When the (110) surface of H4NBr (P-43m) (8.4 Å film) is calculated with DFT-PBEsol, the EA is 1.81 eV.
When a nanosheet of BiSbSeTe2 (C2/m, no. 12) (number of layers: 2) is calculated with PBE+D3(BJ), the EA is 4.47 eV.